Calculated properties

r2SCAN meta-GGA gives an O atom (bonded to 1 In, 1 Ga and 2 Zn; to 1 In and 3 Zn without the defect; 3.42 Å from the defect) at interstitial H (charge -1; as a hydroxyl; nearest metals Zn at 2.5 Å, Zn at 2.6 Å, Ga at 2.7 Å, Zn at 2.8 Å and Ga at 3.2 Å) in amorphous InGaZnO4 (cooled at 3 K/ps) (remark: such values missed their lab check; a learned potential made the glass; metals trap two of the electrons, and in HSE06 such forms are almost never as stable as charge +1; includes a lasting rearrangement of the glass) a ¹⁷O quadrupolar coupling constant C_Q of -2.17 MHz and an EFG asymmetry parameter η of 0.81.